{"formula": "triclinic HgGa2O2Se2", "sg": "P1", "xc": "DFT (PBEsol)", "CBM effective mass [m_0]": 0.13}
{"formula": "Zr2SnSSe5", "sg": "Cm", "case": "+0.8% biaxial strain in the (001) plane", "xc": "r²SCAN+D3(BJ)", "E(ε) − E(0) [meV/atom]": 1.231, "mean in-plane normal stress in the tension-positive convention [GPa]": 0.999}
{"formula": "triclinic C7H3ClN2O2", "sg": "P-1", "case": "+1.5% equibiaxial strain in (001)", "xc": "r²SCAN+D3(BJ)", "calculated lowest direct band-gap energy E_dir [eV]": 2.917}
{"formula": "cubic PuAl3", "xc": "DFT-LDA", "remark": "not the ground state", "mean density of states in a window of roughly ±0.2 eV centred on EF [states/eV per atom]": 1.967, "mean magnitude of the group velocity on the Fermi surface [10⁵ m/s]": 1.446, "spin polarisation of the electronic states near the Fermi level [%]": 70.67, "Hill-averaged shear modulus GH [GPa]": 66.78, "VRH Young's modulus [GPa]": 160.3, "elastic constant C11 [GPa]": 164.3}